amorphous multicomponent oxide with In, Ga and Zn cations in a mole ratio of 4:2:3, In atom (with a share of the trapped electrons; neighbours O at 2.18, 2.19, 2.20 and 2.30 Å; nearest metal In at 3.03 Å; 1.41 Å from the defect) at an O vacancy with one H 3.4 Å away (charge -1; as H on metal; the missing O was bonded to 1 In, 1 Ga and 2 Zn; the metals nearest to the vacant site are In at 1.4 Å, In at 2.1 Å, In at 2.1 Å, Zn at 3.0 Å and Ga at 3.4 Å) / HSE06 ΔSCF on r2SCAN geometries (remark: not checked against measurements; a learned potential made the glass; metals trap two of the electrons, and in HSE06 such forms are almost never as stable as charge +1; without the cell's charged background, about 0.2 eV higher per unit of positive charge) / In 3d XPS binding energy shift vs. the mean over In atoms in the defect-free film: -0.43 eV
a-HfO₂/a-InGaZn₄O₇ stack, In atom (bonded to 6 O at 2.12 to 2.25 Å; 4.1 Å from the defect's centre; 4.1 Å into the amorphous InGaZn4O7 from the interface) at a Zn vacancy with added H (charge -1; 1.4 Å into the amorphous InGaZn4O7 from the interface) in a stack / PBEsol ΔSCF on HSE06 geometries (remark: atoms' shifts narrowly missed their lab check; one small model of the interface; includes a wider rearrangement of the stack; the passivant doesn't stay bonded at the defect) / In 3d binding energy shift with respect to the same atom without the defect: -0.52 eV / initial-state In 3d binding energy shift relative to the same atom in the defect-free structure: -0.59 eV / In 3d chemical shift due to final-state effects, relative to the same atom in the defect-free system: 0.07 eV
amorphous In-Ga-Zn oxide (In:Ga:Zn = 2:3:1), In atom (neighbours O at 2.13, 2.14, 2.14, 2.21 and 2.21 Å; H at 1.92 Å; nearest metal Ga at 3.17 Å; 1.92 Å from the defect) at interstitial H (charge -1; as H on metal; nearest metals In at 1.9 Å, In at 1.9 Å, In at 2.8 Å, Ga at 3.0 Å and Ga at 3.1 Å) / HSE06 ΔSCF on r2SCAN geometries (remark: not checked against measurements; a learned potential made the glass; usually not the lowest form at this charge; includes a lasting rearrangement of the glass; without the cell's charged background, about 0.2 eV higher per unit of positive charge) / In 3d XPS binding energy shift vs. the mean over In atoms in the defect-free film: -0.56 eV
amorphous In-Ga-Zn oxide (In:Ga:Zn = 1:4:1), random atom, defect-free / HSE06 ΔSCF on r2SCAN geometries (remark: not checked against measurements; a learned potential made the glass) / shift in In 3d core-electron binding energy (ΔCEBE) from the In average of the film without defects, maximum of 16 sites: 0.67 eV / site-to-site variation (1σ) in the In 3d core-level shift across 16 sites: 0.34 eV / average In 3d chemical shift for indium bonded to 5 O (6 sites, relative to the mean indium binding energy in the defect-free film): -0.01 eV / average In 3d chemical shift for indium bonded to 6 O (8 sites, relative to the mean indium binding energy in the defect-free film): -0.10 eV / O 1s BE shift vs. the defect-free film's O mean (average of 64 sites): -0.05 eV / Eb(O 1s, lowest of 64 sites) − Eb(O 1s, defect-free film mean): -1.01 eV
amorphous multicomponent oxide with In, Ga and Zn cations in a mole ratio of 2:1:3, In atom (neighbours O at 2.14, 2.17, 2.20, 2.23, 2.23 and 2.26 Å; nearest metal Zn at 2.98 Å), defect-free quenched configuration #3 / r2SCAN ΔSCF (remark: not checked against measurements; a learned potential made the glass) / In 3d XPS binding energy shift vs. the mean over In atoms in the defect-free film: -0.06 eV
amorphous In-Ga-Zn oxide (In:Ga:Zn = 5:1:6), In atom (neighbours O at 2.11, 2.16, 2.17 and 2.21 Å; H at 1.77 Å; nearest metal Zn at 2.98 Å; 1.77 Å from the defect) at an O vacancy holding two H (charge 0; as two H on metals; the missing O was bonded to 1 In and 2 Zn; nearest metals Zn at 1.9 Å, In at 2.1 Å, Zn at 2.1 Å, Zn at 2.8 Å and Zn at 3.0 Å) / HSE06 ΔSCF on r2SCAN geometries (remark: not checked against measurements; a learned potential made the glass; includes a lasting rearrangement of the glass) / In 3d XPS binding energy shift vs. the mean over In atoms in the defect-free film: -0.04 eV
amorphous In-Zn-O with In:Zn = 5:1, In atom (neighbours O at 2.10, 2.18, 2.23, 2.27 and 2.37 Å; H at 1.74 Å; nearest metal Zn at 3.14 Å; 1.74 Å from the defect) at interstitial H (charge -1; as H on metal; nearest metals In at 1.7 Å, In at 1.8 Å, In at 2.7 Å, Zn at 3.4 Å and Zn at 3.6 Å) / HSE06 ΔSCF on r2SCAN geometries (remark: not checked against measurements; a learned potential made the glass; usually not the lowest form at this charge; without the cell's charged background, about 0.2 eV higher per unit of positive charge) / In 3d XPS binding energy shift vs. the mean over In atoms in the defect-free film: 0.05 eV
CuAu-I ordered In₀.₅Ga₀.₅As [P4̄m2, no. 115], silver replacing gallium, In and Ga in alternate (001) planes (the real alloy is mostly random), charge -2, atom: In with 4 As at 2.58 to 2.64 Å, 4.2 Å from the defect / PBEsol ΔSCF on r2SCAN geometries (remark: such values missed their lab check, which had only other elements; one k-point can split like atoms by about 0.3 eV) / In 3d XPS chemical shift relative to the defect-free host: -0.48 eV
a-Al₂O₃/a-InGa₃Zn₂O₈ stack, In atom (bonded to 6 O at 2.07 to 2.43 Å; bonded to the added O; 5.6 Å into the amorphous InGa3Zn2O8 from the other interface) at interstitial O (charge 0; 6.4 Å into the amorphous InGa3Zn2O8 from the interface) in a stack / HSE06 ΔSCF (remark: atoms' shifts narrowly missed their lab check; one small model of the interface; includes a wider rearrangement of the stack; atoms move off their sites) / In 3d BE shift (reference: mean peak position inside the amorphous InGa₃Zn₂O₈, defect absent): 0.23 eV
amorphous In₂O₃ (a-In₂O₃), In atom (neighbours O at 2.06, 2.08 and 2.14 Å; H at 1.82 Å; nearest metal In at 3.33 Å; 1.82 Å from the defect) at an O vacancy holding two H (charge 0; as two H on metals; the missing O was bonded to 3 In; nearest metals In at 2.2 Å, In at 2.3 Å, In at 2.4 Å, In at 3.2 Å and In at 3.2 Å) / LAK ΔSCF on r2SCAN geometries (remark: not checked against measurements; a learned potential made the glass) / In 3d XPS binding energy shift vs. the mean over In atoms in the defect-free film: 0.17 eV
amorphous In-Zn oxide (In:Zn = 2:1), In atom (with a share of the trapped electrons; neighbours O at 2.12, 2.15, 2.18 and 2.20 Å; nearest metal In at 2.77 Å; 4.55 Å from the defect) at interstitial H (charge -1; as a hydroxyl; nearest metals In at 2.5 Å, Zn at 2.5 Å, In at 2.6 Å, In at 2.7 Å and In at 3.0 Å) / HSE06 ΔSCF on r2SCAN geometries (remark: not checked against measurements; a learned potential made the glass; it may ionize in a larger cell; metals trap two of the electrons, and in HSE06 such forms are almost never as stable as charge +1; without the cell's charged background, about 0.2 eV higher per unit of positive charge) / In 3d XPS binding energy shift vs. the mean over In atoms in the defect-free film: -0.56 eV
zinc-blende indium monophosphide [F4̄3m, no. 216], pair made of beryllium replacing indium and selenium replacing phosphorus, charge 0, atom: In with 3 P at 2.54 to 2.55 Å and 1 Se at 2.71 Å, 2.7 Å from the defect / r2SCAN ΔSCF (remark: such values missed their lab check, which had only other elements; one k-point can split like atoms by about 0.3 eV) / In 3d XPS chemical shift relative to the defect-free host: 0.28 eV / In 3d BE shift due to initial-state effects, relative to the perfect lattice: 0.25 eV / final-state contribution to the In 3d core-level shift relative to the perfect crystal: 0.03 eV
amorphous multicomponent oxide with In, Ga and Zn cations in a mole ratio of 10:1:1, In atom (neighbours O at 2.11, 2.17, 2.20 and 2.26 Å; H at 1.92 Å; nearest metal In at 3.16 Å; 1.92 Å from the defect) at interstitial H (charge -1; as H on metal; nearest metals In at 1.9 Å, In at 2.0 Å, Zn at 2.5 Å, In at 3.0 Å and In at 3.6 Å) / r2SCAN ΔSCF (remark: not checked against measurements; a learned potential made the glass; usually not the lowest form at this charge; without the cell's charged background, about 0.2 eV higher per unit of positive charge) / In 3d XPS binding energy shift vs. the mean over In atoms in the defect-free film: 0.25 eV
amorphous HfO2 on amorphous In2O3, In atom (bonded to 5 O at 2.08 to 2.19 Å; 2.3 Å from the defect's centre; 1.3 Å into the amorphous In2O3 from the interface) at an O vacancy (charge +2; 2.6 Å into the amorphous In2O3 from the interface) in a stack / HSE06 ΔSCF (remark: atoms' shifts narrowly missed their lab check; one small model of the interface; includes a wider rearrangement of the stack) / In 3d binding energy shift with respect to the same atom without the defect: 0.60 eV
amorphous multicomponent oxide with In, Ga and Zn cations in a mole ratio of 3:1:1, In atom (neighbours O at 2.15, 2.28, 2.29, 2.29 and 2.35 Å; H at 1.73 Å; nearest metal Ga at 3.16 Å; 1.73 Å from the defect) at interstitial H (charge -1; as H on metal; nearest metals In at 1.7 Å, Ga at 2.4 Å, Ga at 2.9 Å, In at 2.9 Å and In at 3.2 Å) / LAK ΔSCF on r2SCAN geometries (remark: not checked against measurements; a learned potential made the glass; usually not the lowest form at this charge; without the cell's charged background, about 0.2 eV higher per unit of positive charge) / In 3d XPS binding energy shift vs. the mean over In atoms in the defect-free film: -0.26 eV
amorphous multicomponent oxide with In, Ga and Zn cations in a mole ratio of 2:1:1, In atom (neighbours O at 2.17, 2.19, 2.20, 2.24 and 2.26 Å; H at 1.87 Å; nearest metal Ga at 3.15 Å; 1.87 Å from the defect) at an O vacancy with one H 2.2 Å away (charge -1; as H on metal; the missing O was bonded to 1 In and 2 Ga; the metals nearest to the vacant site are Ga at 1.0 Å, Ga at 1.8 Å, In at 2.7 Å, In at 3.0 Å and Zn at 3.4 Å) / LAK ΔSCF on r2SCAN geometries (remark: not checked against measurements; a learned potential made the glass; metals trap two of the electrons, and in HSE06 such forms are almost never as stable as charge +1; without the cell's charged background, about 0.2 eV higher per unit of positive charge) / In 3d XPS binding energy shift vs. the mean over In atoms in the defect-free film: -0.09 eV
amorphous In-Ga oxide (In:Ga = 2:1), metal with a share of the trapped electrons at an O vacancy (charge 0) / r2SCAN ΔSCF (remark: not checked against measurements; a learned potential made the glass; some sites may ionize in a larger cell; some sites aren't minima in HSE06; some sites include a lasting rearrangement of the glass) / average In 3d chemical shift for indium bonded to 5 O (19 sites, relative to the mean indium binding energy in the defect-free film): -0.32 eV
bilayer model 2 of a-SiO₂ on top of a-InGaZnO₄, In atom (bonded to 5 O at 2.04 to 2.44 Å and 1 F at 2.30 Å; bonded to the added F; 1.3 Å into the amorphous InGaZnO4 from the interface) at an O vacancy with added F (charge +1; 0.5 Å into the amorphous SiO2 from the interface) in a stack / r2SCAN ΔSCF on HSE06 geometries (remark: atoms' shifts narrowly missed their lab check; one small model of the interface; includes a wider rearrangement of the stack) / In 3d BE shift (reference: mean peak position inside the amorphous InGaZnO₄, defect absent): 0.91 eV